First-principles data

We ran DFT (r2SCAN) on AlBe3Pd4 [P4/mmm] and found that its ΔE_f is -0.64 eV atom⁻¹.

We ran G0W0@r²SCAN on Cs2MgI2Cl2 [I4/mmm] and found that its calculated target G0W0 bandgap for the scissors-shifted spectrum is 6.14 eV and its calculated QP gap at the G0W0 level is 6.14 eV.

We ran hybrid DFT (HSE06) on Zr(BO3)F [Pmma] and found that its high-frequency dielectric constant is 2.86, its minimum optical phonon frequency at q = 0 is -33 1/cm and its highest zone-centre vibrational frequency including the LO shift is 1628 1/cm.

When F4NNaW [Cc] is calculated with hybrid DFT (HSE06), the calculated band gap is 4.18 eV.